Simulation summary

| Crystal | Space group | Functional | Remark | Magnetization M [μ_B/atom] |
|---|---|---|---|---|
| La3Pt4Ga7 | #12 | r2SCAN+rVV10 | - | 0.0 |
| AgCu7Ge8O8N8 | #8 | r2SCANh | - | 0.0 |
| YInSe2 | R-3m | r2SCAN | - | 0.0 |
| Ti6CSe2 | #12 | r2SCAN | - | 0.0 |
| MgCu2-type BaPt2 | - | r2SCAN+rVV10 | - | 0.0 |
| K7Ca8Bi8MgCl48 | #1 | PBEsol | the magnetic order is undecided | 0.0 |
| beta-molybdenum monoboride | #63 | r2SCAN | - | 0.0 |
| Sr4Ca11CdO16 | #139 | r2SCAN0 | - | 0.0 |
| Ca3PdGe3 | #63 | r2SCAN+rVV10 | - | 0.0 |
| Ti15Sn8GeO48 | #5 | r2SCANh | - | 0.0 |
| Mg2GaSbN4 | #7 | r2SCAN | - | 0.0 |
| Ti3P-type Nb3Si | - | revTPSS | - | 0.0 |
| Nd2InTe | R-3m | r2SCAN+rVV10 | 4f moments left out | 0.0 |
| Al32Ge16SeS15 | #81 | r2SCANh | - | 0.0 |
| SnNb2O6 | C2/c | r2SCAN | - | 0.0 |
| YGe3 | #63 | r2SCAN+rVV10 | - | 0.0 |